Computed values

gaseous Htfac, name: trifluoroacetylacetone (enol) by ωB97M-V//ωB97X-D3(BJ) -> change in the cation's energy on relaxing from the neutral's geometry (the cation is rearranged) -0.57 eV, change in the anion's energy on relaxing from the neutral's geometry -0.47 eV
gaseous GeCl2(OMe), name: dichloro(methoxo)germanium by ωB97M-V//ωB97X-D3(BJ) -> change in the cation's energy on relaxing from the neutral's geometry -1.20 eV, change in the anion's energy on relaxing from the neutral's geometry -1.08 eV
gaseous Ta(NEt2), name: (diethylamido)tantalum by ωB97M-V//ωB97X-D3(BJ) (remark: a ground state's spin is unsure; not a one-electron transition, so may not be a spectrum's first strong band) -> change in the cation's energy on relaxing from the neutral's geometry (the cation is rearranged) -0.21 eV
gaseous GeH3(NCO), name: (isocyanato)germane by ωB97M-V//ωB97X-D3(BJ) -> change in the cation's energy on relaxing from the neutral's geometry -0.31 eV
gaseous Mo(PF3)5, name: pentakis(trifluorophosphine)molybdenum by ωB97M-V//ωB97X-D3(BJ) -> change in the cation's energy on relaxing from the neutral's geometry -0.76 eV, change in the anion's energy on relaxing from the neutral's geometry -0.43 eV
gaseous Si(OH)3(OMe), name: trihydroxy(methoxy)silane by ωB97M-V//ωB97X-D3(BJ) -> change in the cation's energy on relaxing from the neutral's geometry -0.89 eV
gaseous SnCp(OH), name: (cyclopentadienyl)(hydroxo)tin by ωB97M-V//ωB97X-D3(BJ) -> change in the cation's energy on relaxing from the neutral's geometry -0.51 eV, change in the anion's energy on relaxing from the neutral's geometry (the anion is rearranged) -0.44 eV
gaseous SiMe3(NHMe), name: trimethyl(methylamino)silane by ωB97M-V//ωB97X-D3(BJ) -> change in the cation's energy on relaxing from the neutral's geometry -0.50 eV
gaseous SnMeCl3, name: trichloro(methyl)tin by ωB97M-V//ωB97X-D3(BJ) -> change in the cation's energy on relaxing from the neutral's geometry -0.73 eV, change in the anion's energy on relaxing from the neutral's geometry -1.44 eV
gaseous (SiF3)2O, name: hexafluorodisiloxane by ωB97M-V//ωB97X-D3(BJ) -> change in the cation's energy on relaxing from the neutral's geometry -1.22 eV
gaseous RhCl4, name: rhodium tetrachloride by ωB97M-V//ωB97X-D3(BJ) (remark: spin-contaminated) -> change in the cation's energy on relaxing from the neutral's geometry -0.47 eV
gaseous InCl2(NH2), name: amidodichloroindium by ωB97M-V//ωB97X-D3(BJ) -> change in the cation's energy on relaxing from the neutral's geometry -0.83 eV, change in the anion's energy on relaxing from the neutral's geometry -1.26 eV
gaseous AlH(NH2), name: amidohydridoaluminium by ωB97M-V//ωB97X-D3(BJ) -> change in the cation's energy on relaxing from the neutral's geometry -0.90 eV, change in the anion's energy on relaxing from the neutral's geometry -0.30 eV
gaseous GaMeBr2, name: dibromo(methyl)gallium by ωB97M-V//ωB97X-D3(BJ) -> change in the cation's energy on relaxing from the neutral's geometry -0.70 eV
gaseous Ni(CO)2(OH2), name: aquadicarbonylnickel by ωB97M-V//ωB97X-D3(BJ) -> change in the cation's energy on relaxing from the neutral's geometry -0.70 eV
gaseous RhCp2, name: bis(cyclopentadienyl)rhodium by ωB97M-V//ωB97X-D3(BJ) -> change in the cation's energy on relaxing from the neutral's geometry -0.33 eV